First-principles data

Within r²SCAN, Ca2Ag3Ge2 [C2/m] is found to have an average net Bader charge per Ca atom of 1.39 e, an average net Bader charge per Ag atom of -0.43 e and an average net Bader charge per Ge atom of -0.75 e.

monoclinic InF4 [No. 12] was studied in r2SCAN+rVV10, where its V/N equals 16 Å^3/atom.

Within r²SCAN, tetragonal ScMgTi [No. 129] is found to have a Ti–Ti nearest-neighbor distance of 2.91 Å, a minimum scandium–titanium bond distance d_min of 3.04 Å and a Mg–Mg nearest-neighbor distance of 3.13 Å.

monoclinic Hg2TeO4 [No. 15] was studied in HSE, where its calculated lowest direct bandgap equals 2.73 eV, its calculated energy gap including spin-orbit interaction equals 2.65 eV and its calculated lowest direct energy gap with spin–orbit effects equals 2.76 eV.

monoclinic Mg2In6Ga [No. 12] was studied in r²SCAN, where its Im ε_inter at ħω = 3 eV equals 5.2 and its Im ε_inter at ħω = 5 eV equals 1.1.

Within r²SCAN, tetragonal Li4RaN2 [No. 141] is found to have a number of electrons in occupied 2p states per N atom of 4.8 and a nitrogen 2p band centre (filled states only, valence band top at zero) of -0.98 eV.

Within r²SCAN, monoclinic Ru2Rh4Pt3 [No. 12] is found to have an unscreened Drude plasma frequency ħω_p of 5.73 eV, a lowest bare plasma energy over all polarisations of 5.07 eV, a negative of the ratio of the real to the imaginary part of the permittivity at 633 nm of 0.96, a percentage of solar radiation absorbed by an opaque slab of 18 %, a visible light transmittance of a 10 nm film of 10 % and a width of the hyperbolic region of 0.00 eV.

Within r2SCAN+rVV10, AgUBr6 [C2] is found to have a m*_DOS (electrons) of 8.9 mₑ, a CB effective density of states at 300 K of 6.6e+20 cm^-3, an energy distance to the next-lowest conduction band with the same spin orientation of 0.00 eV, a hole eff. mass of 9.8 mₑ, a DOS effective mass m*_DOS (holes) of 14 mₑ and an effective density of states in the valence band at 300 K of 1.3e+21 cm^-3.